1. Th$_{4}$N$_{4}$Cl$_{3}$F (space group Cm, #8): PBEsol (remark: doubtful: the cell and its end members may not have kept one structure) excess enthalpy over a mechanical mixture of R-3m ThNF and R-3m ThNCl 16.91 meV per atom